Simulation summary

* Ag2Cr2TiSe6 (P-31m, no. 162), (10-10) surface, 16.3 Å film: HSEsol magnetic moment 0.55 μB/atom
* Mn2PtAl3 (P4/mmm, no. 123): GGA-PBEsol magnetic moment 0.48 μB/atom
* GdAu2In (Fm-3m), (110) surface, 7.3 Å film: r²SCAN magnetic moment 1.84 μB/atom
* Sn2NiF6 (P-3, no. 147): HISS magnetic moment 0.22 μB/atom
* Rh8CoNi (P2/m, no. 10): r²SCAN magnetic moment 0.37 μB/atom
* Hf4VS8Se2 (Cm, no. 8): r²SCAN+D3(BJ) magnetic moment 0.07 μB/atom
* KMoPO5Cl (P4/nmm, no. 129), (100) surface, 6.4 Å film: LDA magnetic moment 0.11 μB/atom
* YMn2GeSi, (100) film, about 8 Å thick, with Fe for the outermost Mn: HSE03 magnetic moment 1.13 μB/atom
* Ba2RhNi2 (R-3m, no. 166), (10-10) surface, 3.7 Å film: HISS (remark: doubtful: a label or description may not fit the structure that was computed) magnetic moment 0.38 μB/atom
* HfRuFeGa (F-43m, no. 216): HSE06 magnetic moment 0.24 μB/atom
* RuNi5 (Pmmn, no. 59): HISS magnetic moment 1.04 μB/atom
* CaCu3SiGe3O12 (R-3, no. 148): HSE06 magnetic moment 0.15 μB/atom
* CrTaC2 (P4/mmm): LDA magnetic moment 0.36 μB/atom
* CoPtCu4 (P-3m1): GGA-PBEsol magnetic moment 0.25 μB/atom
* Ru2Co3, (001) film, about 13 Å thick ({110} on the underlying cubic axes), with Cu for the outermost Ru: GGA-PBEsol magnetic moment 0.89 μB/atom
* Fe3Ir, (100) film, about 8 Å thick ({0001} on the underlying hexagonal axes), with Ru for the outermost Fe: LDA magnetic moment 0.14 μB/atom
* Sc2IrCo (Fm-3m, no. 225), (110) surface, 11.1 Å film: HSE06 magnetic moment 0.16 μB/atom
* TiAu2Al (P4/mmm, no. 123), (110) surface, 8.6 Å film: LDA magnetic moment 0.25 μB/atom
* FeGeOSe (Pca2_1, no. 29), sheet, 1 layer: r²SCAN (remark: not the ground state) magnetic moment 1.00 μB/atom
* FeIr2Ni (I-4m2, no. 119), (100) surface, 3.6 Å film: GGA-PBEsol magnetic moment 0.97 μB/atom
* Mg2FeGa3 (P6_3/mmc, no. 194), (10-10) surface, 9.0 Å film: GGA-PBEsol magnetic moment 0.20 μB/atom
* TiFe2In (P4/mmm, no. 123), (110) surface, 6.4 Å film: r²SCAN+SOC (remark: doubtful) magnetic moment 0.93 μB/atom
* TiVO4 (P2_1/m, no. 11): TASK magnetic moment 0.17 μB/atom
* MnIr5 (P2/m, no. 10): AM05 magnetic moment 0.32 μB/atom